DFT results

LaO₆PdSb in P312 / r2SCAN / quadrupole coupling size (Sb) 63.0 MHz / highest NQR line (Sb) 18.9 MHz / field gradient Vzz (O) -11.0 ×10²¹ V/m² / field gradient's asymmetry (O) 0.74 / quadrupole coupling size (O) 6.79 MHz / highest NQR line (O) 1.88 MHz
BaCaMoF7 in P21/c / r2SCAN+U / quadrupole coupling size (Ca) 1.76 MHz / highest NQR line (Ca) 0.360 MHz / field gradient Vzz (Mo) -3.00 ×10²¹ V/m² / field gradient's asymmetry (Mo) 0.69 / quadrupole coupling size (Mo) 1.60 MHz / highest NQR line (Mo) 0.445 MHz
BaGe₂Mg in Pnma / r2SCAN / quadrupole coupling size (Mg) 4.48 MHz / highest NQR line (Mg) 1.30 MHz
NaCoNbS3 in P21/m / r2SCAN / quadrupole coupling size (Co) 43.4 MHz / highest NQR line (Co) 8.99 MHz / field gradient Vzz (Nb) -5.23 ×10²¹ V/m² / field gradient's asymmetry (Nb) 0.49 / quadrupole coupling size (Nb) 40.5 MHz / highest NQR line (Nb) 6.62 MHz